Calculated properties

r2SCAN+rVV10 predicts that Ta2AlC (0001) on a GaS (0001) substrate (remark: this method failed a lab check: work of separation) has an interface separation energy of 1.78 J/m^2. r2SCAN+rVV10 with HSE06 band edges predicts that hexagonal Co (0001) on PbCl2 (001) (remark: this method failed a lab check: a barrier's change between two metals on one substrate) has an n-type Schottky barrier height of 0.887 eV and a p-type Schottky barrier height of 3.37 eV. r2SCAN+rVV10 gives ZnTe (110) on a BaHBr (001) substrate an interface separation energy of 0.156 J/m^2, a minimum distance across the interface d_min of 3.55 Å and an interface dipole of -0.204 eV. r2SCAN+rVV10 gives MgI2 (0001) on a WSe2 (0001) substrate an interface separation energy of 0.216 J/m^2, a minimum distance across the interface d_min of 3.79 Å and an interface dipole of -0.109 eV. r²SCAN predicts that Ta3B2C (space group Cmmm, no. 65) has a total magnetic moment per atom of 0.00 μB per atom. r2SCAN+rVV10 gives NiTe2 (0001) on a CdBr2 (0001) [4H polytype] substrate a minimum distance across the interface d_min of 3.94 Å and an interface dipole of 0.172 eV. r2SCAN+rVV10 predicts that CaO (100) on a RbTmO2 (10-11) substrate, coincidence cell 2 has an interface separation energy of 0.377 J/m^2, a minimum distance across the interface d_min of 2.48 Å and an interface dipole of 2.44 eV. r2SCAN+rVV10 predicts that Fd-3m LaRu2(110) on F-43m ZnS(110) has a minimum distance across the interface d_min of 2.35 Å and an interface dipole of -1.10 eV. r2SCAN+rVV10 predicts that P63/mmc NbSe2(0001) on P63/mmc InSe(0001) (remark: this method failed a lab check: work of separation) has an interface separation energy of 0.273 J/m^2. r2SCAN+rVV10 gives Tb (0001) on an AlN (0001)A substrate (remark: this method failed a lab check: work of separation) an interface separation energy of 3.42 J/m^2. HSE06+SOC predicts that an In0.25Ga0.75As/In0.0625Al0.625Ga0.3125As0.875Sb0.125 heterostructure on a (001) In0.25Ga0.75As substrate has a ΔEc (In0.0625Al0.625Ga0.3125As0.875Sb0.125 relative to In0.25Ga0.75As) of 0.698 eV, a ΔEv (In0.25Ga0.75As relative to In0.0625Al0.625Ga0.3125As0.875Sb0.125) of 0.165 eV, a calculated Eg(In0.25Ga0.75As) of 0.883 eV and a calculated Eg(In0.0625Al0.625Ga0.3125As0.875Sb0.125) of 1.75 eV. r2SCAN, harmonic gives YBiHf2O8 (space group P-1, no. 2) a r2SCAN wavenumber of the lowest Γ-point optical phonon (negative when imaginary) of 61 cm-1, a highest optical phonon frequency at the Gamma point calculated with r2SCAN without LO/TO splitting of 757 cm-1, a lowest r2SCAN vibrational frequency among modes that double the unit cell (negative for an imaginary mode) of 41 cm-1, a phonon ω_min (r2SCAN, negative if imaginary, else 0) of 0 cm-1, a max. phonon freq. (r2SCAN) of 765 cm-1 and a r²SCAN mean phonon frequency of 341 cm-1. r2SCAN+rVV10 with HSE06 band edges gives YGe (001) on hexagonal GaN (10-10) (remark: this method failed a lab check: a barrier's change between two metals on one substrate) an n-type Schottky barrier height of 0.930 eV and a p-type Schottky barrier height of 2.27 eV. r2SCAN+rVV10 predicts that monoclinic MoO2 (10-1) on a trigonal GeO2 (10-10) substrate, coincidence cell 2 has a minimum distance across the interface d_min of 1.79 Å and an interface dipole of -1.06 eV. r2SCAN+rVV10 predicts that P63/mmc Ta2AlC(0001) on Fd-3m Ge(111) (remark: this method failed a lab check: work of separation) has an interface separation energy of 3.24 J/m^2. r2SCAN+rVV10 predicts that TaVCr (space group Imma, no. 74) (partner: Zn(0001), face: (0 1 0)) has a r2SCAN+rVV10 work of adhesion Wad with Zn(0001) of 4.22 J/m^2 and a wetting ratio Wad/2γ with Zn(0001) (r²SCAN+rVV10) of 3.54.